Computed values

r2SCAN ΔSCF predicts that an O atom (neighbours Zn at 1.91 Å (which has 4 O), Zn at 2.06 Å (5 O), In at 2.15 Å (5 O), In at 2.35 Å (6 O); 1.79 Å from the defect) at an O vacancy (charge +2; the missing O was bonded to 1 In, 1 Ga and 1 Zn; nearest metals In at 2.1 Å, Ga at 2.3 Å, Zn at 2.4 Å, In at 3.0 Å and In at 3.4 Å) in a-InGaZnO4 (remark: not checked against measurements; a learned potential made the glass; without the cell's charged background, about 0.2 eV higher per unit of positive charge) has an O 1s XPS binding energy shift vs. the mean over O atoms in the defect-free film of 0.35 eV.